Ba(N3)2 (P21/m), interstitial H
functional: DFT-HSE06
transition level above valence band (+1/0): 2.26 eV
transition level below conduction band (+1/0): 2.83 eV
transition level above valence band (0/-1): 3.46 eV
transition level below conduction band (0/-1): 1.63 eV

Hf$_2$TiS$_6$ (hafnium titanium sulfide) (#12), Nb$_\text{Ti}$, growth conditions most conducive to defect formation
functional: r2SCAN+rVV10 with HSE06 band edges
formation energy with Fermi level in mid gap: 0.21 eV

Ti$_2$Pt$_2$AlSb (titanium platinum aluminum antimonide) (#122), (001) face, outermost layer Ti$_2$AlSb, subsurface 2 Pt, from the bulk band edges
functional: DFT-r2SCAN
ionization potential: 4.52 eV

SrLa$_2$Ta$_2$N$_6$ (strontium lanthanum tantalum nitride) (#139), (001) face, outermost layer a half layer of Sr, subsurface 2 N
functional: DFT-r2SCAN
remark: The ionisation energy lies outside the usual range, so it may be wrong
empty surface states below conduction bottom: 0.23 eV
tensile surface stress averaged over directions: -0.3 N/m

Zn$_x$Mn$_{1-x}$V$_2$O$_4$ (x = 0.25) (#88), random solid solution
functional: r2SCAN+U
mean sizes of spin moments in atomic spheres (Mn): 4.02 μB
mean sizes of spin moments in atomic spheres (V): 1.51 μB

NaNbS2 (P63/mmc), (10-14) surface, ending in S over S and Na2Nb2, from the bulk band edges
functional: DFT-r2SCAN
electron affinity: 2.78 eV

rutile TiO$_2$, H$_\text{i}$ diffusion, q = +1
functional: CCSD(T) embedded in RPA+
remark: The test that the top is a first-order saddle didn't settle; this method missed its lab check
migration barrier (along [0 0 1]): 0.75 eV

CsDyS$_4$ (cesium dysprosium sulfide) (#125), Cl$_\text{S}$
functional: r2SCAN+rVV10 with HSE06 band edges
unpaired electrons (charge +1): 0.00
unpaired electrons (charge 0): 1
unpaired electrons (charge -1): 0.00

Ca3MnN3 (Cmcm), (010) surface, ending in Ca over 2 Ca
functional: DFT-r2SCAN
remark: The ionisation energy lies outside the usual range, so it may be wrong
empty surface states below conduction bottom: 0.15 eV
tensile surface stress averaged over directions: 1.3 N/m

Ba$_2$InTaO$_6$ (barium indium tantalum oxide) (#225), (111) face, outermost layer a half layer of In, subsurface BaO$_3$
functional: DFT-r2SCAN
outer atoms move out from slab middle (In): -0.43 Å

Sr3Al2Ge4 (C2/m), (001) surface, ending in Ge over Al
functional: DFT-r2SCAN
tensile surface stress averaged over directions: 0.8 N/m

GdTa$_3$O$_9$ (gadolinium tantalum oxide) (#11), (001) face, outermost layer 2 O, subsurface Gd, from the bulk band edges
functional: DFT-r2SCAN
ionization potential: 7.05 eV